DFT results

Compound  Space group  Theory  Remark  top zone-centre optical mode [cm⁻¹]
trigonal Ag2CsO8P2Sc  P-3m1, #164  hybrid DFT (HSE06)  without LO-TO splitting  1153
hexagonal C4SiTaTi6  P-6m2, #187  hybrid DFT (HSE06)  without LO-TO splitting  696
trigonal Al2NP  P3m1, #156  DFT (r2SCAN)  without LO-TO splitting  665
rhombohedral AsCdGaS  R3m, #160  hybrid DFT (HSE06)  without LO-TO splitting  314